Simulation summary

As1 C3 Nb2 Zr2 (P63/mmc), rich: C by r2SCAN => surface energy of the lowest termination of the easiest face at the C-rich limit 1.24 J/m², work function of the lowest termination of the easiest face at the C-rich limit 5.60 eV
Co1 Ni2 Ta1(114) surface (I4/mmm) by r2SCAN => work function 4.40 eV
NbGa2Al (I4/mmm), (110) surface by r2SCAN => work function 4.08 eV
N6 Ti3 W1 (Ia-3) by HSE06 => calculated least direct gap 1.55 eV
Ti3Sn2N2 (R-3m) by PBEsol => formation energy -1.16 eV/atom
Re2Se3S (P-1) by r2SCAN => volume 21.6 Å³/atom
Ba1 Ca4 Te5(201) surface (C2/m) by r2SCAN+rVV10 => surface energy 0.55 J/m2
Pd5Se4 (P21/c), (10-2) surface, slab: large by learned potential, on a structure that it relaxed and DFT didn't => adsorption energy of C by a learned potential, on a structure that it relaxed and DFT didn't 3.36 eV, adsorption energy of CH3 by a learned potential, on a structure that it relaxed and DFT didn't 0.39 eV, adsorption energy of C less that of CH3 by a learned potential, on a structure that it relaxed and DFT didn't 2.98 eV
Na3Fe3Te2O12 garnet by r2SCAN+U => calculated band gap 2.90 eV
Li11Mg2Ga5Al6O24 (C2/m) by r2SCAN => formation energy -2.63 eV/atom
C1 La1 P2 V2(001) surface (P4/mmm) by r2SCAN => work function 2.27 eV
Pt2 Re1 Ta4 (I4/mmm) by a learned potential => height above the crystal of the lowest other structure that a search finds, as a learned potential, and not DFT, relaxes both 90 meV per atom